GGA-PBEsol run on CuAg3Sb4 in Cm finished: density = 8.623 g/cm³, average nearest-neighbour interatomic distance = 2.741 Å, a = 7.932 Å, cell parameter along the b axis = 8.217 Å, unit-cell edge length c = 5.568 Å, lattice angle β of the conventional cell = 111.9 °
r²SCAN+D3(BJ)-ATM+SOC run on NbW₃S₅Te₃ in No. 156 finished: electronic density of states near the Fermi level (within about 0.4 eV) = 0.271 states/eV per atom
GGA-PBEsol run on Pt₂Cu₃Al₂ in No. 160, neutral Al vacancy (V_Al) (next to 6 Al and 6 Cu), relative to the pure elements, supercell of 28 atoms finished: E_f = 1.4 eV
DD-r²SCANH run on Mg3Ta6O11 in P-3m1 finished: calculated max. energy gap near E_F = 1.721 eV, calculated gap between the highest occupied and lowest unoccupied levels = 1.721 eV
DD-RSH-CAM run on Ag₅InF₈ in No. 82, neutral O interstitial (Oᵢ), cell size N_atoms = 28 finished: calculated max. energy gap near E_F = 3.364 eV, calculated gap between the highest occupied and lowest unoccupied levels = 3.364 eV, total magnetization of the cell = 2 μ_B, maximum spin magnetic moment on a single atom = 1.270 μ_B
LDA run on Sn₂Si₅Ge₇ in No. 119, Al on the Sn site (Al_Sn), 1 of 4 replaced finished: calculated gap between the highest occupied and lowest unoccupied levels = 0.000 eV
HSE run on Ca₂RuIr₃Si₄ in No. 115, Pd on the Ru site (Pd_Ru), 1 of 4 replaced finished: substitution energy = -0.2 eV
r²SCAN+SOC run on CeNiGa in No. 189 finished: electronic density of states near the Fermi level (within about 0.4 eV) = 1.692 states/eV per atom
r²SCAN+SOC run on Ti₃MoC₃N in No. 160, (112̄0)-oriented surface, d_slab = 6.0 Å (remark: doubtful: it includes the strain energy of another functional's geometry) finished: surface energy per unit area = 3.2 J/m2
r²SCAN-L run on Ti₂NbSn in No. 225, neutral Nb vacancy (V_Nb), relative to the pure elements, supercell of 32 atoms (remark: doubtful: it includes the strain energy of another functional's geometry) finished: E_f = 0.9 eV
LDA run on Pt₂BiSb in No. 187, neutral Bi vacancy (V_Bi), cell size N_atoms = 32 finished: electronic density of states near the Fermi level (within about 0.4 eV) = 0.517 states/eV per atom
HSE run on Au₃Cu₂Zn₃ in No. 189, (101̄0)-oriented surface, d_slab = 18.1 Å finished: electronic density of states near the Fermi level (within about 0.2 eV) = 0.257 states/eV per atom
GGA-PBEsol run on L12 Ni₃Sn, Be on the Ni site (Be_Ni), 1 of 24 replaced finished: electronic density of states near the Fermi level (within about 0.4 eV) = 0.543 states/eV per atom
PET-OMat-S (machine-learned potential) run on BaVNiAsP in No. 20 finished: modulus of rigidity (Hill average) = 31.17 GPa, modulus of elasticity (Hill average) = 80.47 GPa, highest Γ-point phonon frequency of the simulation cell = 368.1 1/cm, ΔH_mix relative to BaVNiP₂ (I4̄m2) and BaVNiAs₂ (I4̄m2) = 3.391 meV per atom, Poisson's ratio (Hill) = 0.291, longitudinal acoustic velocity (polycrystalline average) = 4.299 km/s
rVV10 run on MnPt2Se6 in C2/m, sheet, 1 layer finished: cleavage energy = 0.4 J/m2
MACE-MPA-0 (machine-learned potential) run on Ru₂Co₃Ni₉Zn₂ in No. 42 finished: transverse acoustic velocity v_T in polycrystalline form = 3.193 km/s, Debye temperature from elastic wave velocities = 467.6 K
HSE run on La₂SnO₅ in No. 55, (010)-oriented surface, d_slab = 9.7 Å finished: calculated minimum direct band gap = 3.801 eV
HSE run on WCr₃, thin film exposing the (110) face, approx. thickness 8 Å, Mo instead of the outermost Cr finished: E_vac − E_F = 5.1 eV
LDA run on MgZr₄Cu in No. 123, neutral Cu vacancy (V_Cu), cell size N_atoms = 24 finished: electronic density of states near the Fermi level (within about 0.4 eV) = 0.869 states/eV per atom
vdW-DF-C09 run on Pt₄SSe₇ in No. 156 finished: electronic density of states near the Fermi level (within about 0.4 eV) = 0.214 states/eV per atom
r²SCAN run on Cr₂₃C₆ in No. 225, Cl on the C site (Cl_C), 1 of 6 replaced finished: a = 10.57 Å, average distance from the dopant site to its 8 nearest neighbors = 2.211 Å, change in cell volume per atom = 2.704 %
HSE run on YLuO₃ in No. 161, (112̄0)-oriented surface, d_slab = 8.5 Å finished: calculated band-gap energy = 4.6 eV
r²SCAN run on Hf2MnIr in P4/mmm, (110) surface, 6.7 Å film finished: calculated band-gap energy = 0.0 eV
r²SCAN run on V₃PdCu in No. 107, neutral Cu vacancy (Vac_Cu), relative to the pure elements, supercell of 25 atoms finished: E_f = 1.2 eV